Cs2CdFe(CN)6 [Fm-3m], valence-band holes / r²SCAN + SOC (remark: The holes are so heavy that they may hop rather than move in bands, which the calculation assumes) / Seebeck coefficient S at T = 900 K and doping concentration 1e+18 cm⁻³: 818 μV/K / Seebeck coefficient S at T = 900 K and doping concentration 1e+19 cm⁻³: 620 μV/K / Seebeck coefficient S at T = 900 K and doping concentration 1e+20 cm⁻³: 421 μV/K / Seebeck coefficient S at T = 900 K and doping concentration 1e+21 cm⁻³: 220 μV/K
K2B2S7 [C2/c], valence-band holes / HSE06 + SOC / Seebeck coefficient S at T = 900 K and doping concentration 1e+18 cm⁻³: 774 μV/K / Seebeck coefficient S at T = 900 K and doping concentration 1e+19 cm⁻³: 576 μV/K / Seebeck coefficient S at T = 900 K and doping concentration 1e+20 cm⁻³: 379 μV/K / Seebeck coefficient S at T = 900 K and doping concentration 1e+21 cm⁻³: 188 μV/K
SrUO4 [R-3m], holes / r²SCAN + SOC / Seebeck coefficient S at T = 900 K and doping concentration 1e+18 cm⁻³: 845 μV/K / Seebeck coefficient S at T = 900 K and doping concentration 1e+19 cm⁻³: 647 μV/K / Seebeck coefficient S at T = 900 K and doping concentration 1e+20 cm⁻³: 448 μV/K / Seebeck coefficient S at T = 900 K and doping concentration 1e+21 cm⁻³: 251 μV/K
SbTeSe [C2/m], n-type carriers / r²SCAN + SOC (remark: The undoped crystal's own electrons and holes change the coefficient by 10 μV/K or more up to 10¹⁹ per cm³ at 300 K, up to 10²⁰ at 600 K and up to 10²⁰ at 900 K, and the second set's often at heavier doping and lower temperature too. Those values, of which some even have their sign reversed, hang on the overlap, and on giving electrons and holes the same relaxation time. r2SCAN can close a real gap. HSE06 gives these bands a gap of 0.21 eV) / Seebeck coefficient S at T = 900 K and doping concentration 1e+18 cm⁻³: -23 μV/K / Seebeck coefficient S at T = 900 K and doping concentration 1e+19 cm⁻³: -32 μV/K / Seebeck coefficient S at T = 900 K and doping concentration 1e+20 cm⁻³: -103 μV/K / Seebeck coefficient S at T = 900 K and doping concentration 1e+21 cm⁻³: -91 μV/K
Ge2P2S6 [Pc], valence-band holes / r²SCAN + SOC / Seebeck coefficient S at T = 900 K and doping concentration 1e+18 cm⁻³: 747 μV/K / Seebeck coefficient S at T = 900 K and doping concentration 1e+19 cm⁻³: 549 μV/K / Seebeck coefficient S at T = 900 K and doping concentration 1e+20 cm⁻³: 352 μV/K / Seebeck coefficient S at T = 900 K and doping concentration 1e+21 cm⁻³: 159 μV/K
SnO (stannous oxide) [Pca21], valence-band holes / HSE06 + SOC / Seebeck coefficient S at T = 900 K and doping concentration 1e+18 cm⁻³: 671 μV/K / Seebeck coefficient S at T = 900 K and doping concentration 1e+19 cm⁻³: 473 μV/K / Seebeck coefficient S at T = 900 K and doping concentration 1e+20 cm⁻³: 278 μV/K / Seebeck coefficient S at T = 900 K and doping concentration 1e+21 cm⁻³: 105 μV/K
KCrO3Cl (Péligot's salt) [P21/c], n-type carriers / HSE06 + SOC (remark: The electrons are so heavy that they may hop rather than move in bands, which the calculation assumes) / Seebeck coefficient S at T = 900 K and doping concentration 1e+18 cm⁻³: -859 μV/K / Seebeck coefficient S at T = 900 K and doping concentration 1e+19 cm⁻³: -661 μV/K / Seebeck coefficient S at T = 900 K and doping concentration 1e+20 cm⁻³: -462 μV/K / Seebeck coefficient S at T = 900 K and doping concentration 1e+21 cm⁻³: -265 μV/K
Y3In3ZrSe8 [R-3m], electrons / r²SCAN + SOC (remark: The undoped crystal's own electrons and holes change the coefficient by 10 μV/K or more up to 10¹⁸ per cm³ at 300 K, up to 10¹⁹ at 600 K and up to 10²⁰ at 900 K, and the second set's often at heavier doping and lower temperature too. Those values, of which some even have their sign reversed, hang on the gap, and on giving electrons and holes the same relaxation time. r2SCAN usually makes a gap too narrow. HSE06 gives these bands a gap of 0.48 eV) / Seebeck coefficient S at T = 900 K and doping concentration 1e+18 cm⁻³: 94 μV/K / Seebeck coefficient S at T = 900 K and doping concentration 1e+19 cm⁻³: 39 μV/K / Seebeck coefficient S at T = 900 K and doping concentration 1e+20 cm⁻³: -208 μV/K / Seebeck coefficient S at T = 900 K and doping concentration 1e+21 cm⁻³: -113 μV/K
YGaTe3 [Ama2], n-type carriers / HSE06 + SOC / Seebeck coefficient S at T = 900 K and doping concentration 1e+18 cm⁻³: -500 μV/K / Seebeck coefficient S at T = 900 K and doping concentration 1e+19 cm⁻³: -341 μV/K / Seebeck coefficient S at T = 900 K and doping concentration 1e+20 cm⁻³: -182 μV/K / Seebeck coefficient S at T = 900 K and doping concentration 1e+21 cm⁻³: -77 μV/K
LiGe2N3 [Cmc21], n-type carriers / r²SCAN + SOC / Seebeck coefficient S at T = 900 K and doping concentration 1e+18 cm⁻³: -490 μV/K / Seebeck coefficient S at T = 900 K and doping concentration 1e+19 cm⁻³: -295 μV/K / Seebeck coefficient S at T = 900 K and doping concentration 1e+20 cm⁻³: -124 μV/K
CsAg3S2 [C2/m], electrons / r²SCAN + SOC (remark: The undoped crystal's own electrons and holes change the coefficient by 10 μV/K or more up to 10¹⁸ per cm³ at 900 K, and the second set's often at heavier doping and lower temperature too. Those values hang on the gap, and on giving electrons and holes the same relaxation time. r2SCAN usually makes a gap too narrow. HSE06 gives these bands a gap of 1.31 eV) / Seebeck coefficient S at T = 900 K and doping concentration 1e+18 cm⁻³: -330 μV/K / Seebeck coefficient S at T = 900 K and doping concentration 1e+19 cm⁻³: -287 μV/K / Seebeck coefficient S at T = 900 K and doping concentration 1e+20 cm⁻³: -125 μV/K
Mg2CdZnS4 [I-42m], n-type carriers / r²SCAN + SOC / Seebeck coefficient S at T = 900 K and doping concentration 1e+18 cm⁻³: -455 μV/K / Seebeck coefficient S at T = 900 K and doping concentration 1e+19 cm⁻³: -262 μV/K / Seebeck coefficient S at T = 900 K and doping concentration 1e+20 cm⁻³: -101 μV/K